When a Ta-on-Zr substitution (Ta<sub>Zr</sub>) (8-fold site) in NiSb<sub>3</sub>Zr<sub>5</sub> in P6<sub>3</sub>/mcm (1 out of 20) is calculated with PET-OMAD-S (machine-learned potential), the energy of substitution is 1.35 eV.
We ran GGA-PBEsol on a Mg-on-Sc substitution (Mg<sub>Sc</sub>) in Ga<sub>5</sub>MoSc<sub>2</sub> in I4mm (1 out of 8) and found that its electronic DOS in a window of about ±0.4 eV centered on the Fermi energy is 0.410 states/eV per atom.
When a (100)-cut slab of AlCoNiRu (~7 Å thick) is calculated with HSE (remark: doubtful), the E<sub>vac</sub> − E<sub>F</sub> is 4.46 eV.
When Cl substituting for S (next to 3 Sn) in WSn3S4Se4 in R3m (1 in 8) is calculated with SevenNet-l3i5 (machine-learned potential), the energy of substitution is -0.74 eV.
We ran HSE12+SOC on the (010) surface of LiTlZnSe2 in C2/m (6.2 Å film) and found that its calculated smallest direct gap is 2.765 eV.
We ran SCAN+rVV10 on a (110)-oriented Ra<sub>2</sub>Sn surface in Fm-3m (9.0 Å slab) and found that its E<sub>vac</sub> − E<sub>F</sub> is 2.71 eV.
When a Se-on-O substitution (Se<sub>O</sub>) (site 3 of 3) in La<sub>2</sub>ZnTiO<sub>6</sub> (lanthanum zinc titanate) in P2<sub>1</sub>/c (1 out of 24) is calculated with MACE-MPA-0 (machine-learned potential), the energy of substitution is 4.74 eV.
When a S-on-N substitution (S<sub>N</sub>) (next to 3 V and 3 Zr) in N<sub>5</sub>Ti<sub>2</sub>VZr<sub>2</sub> in R3m (1 out of 20) is calculated with GGA-PBEsol, the energy of substitution is 1.51 eV.
When Cs3TaO4 in I-42m is calculated with GGA-PBEsol, the ΔE<sub>f</sub> is -2.24 eV atom⁻¹.
When LiBC (lithium borocarbide) in P6<sub>3</sub>/mmc is calculated with GGA-PBEsol, the mean atomic volume is 7.6 Å3/atom.
When Y2BiSbO6 in R3 is calculated with MACE-MPA-0+D3(BJ) (machine-learned potential), the bulk elastic modulus is 40 GPa.
We ran LDA on Cd<sub>2</sub>S<sub>3</sub>Zn in P6<sub>3</sub>mc and found that its calculated max. energy gap near E<sub>F</sub> is 1.362 eV and its calculated occupied-unoccupied gap is 1.362 eV.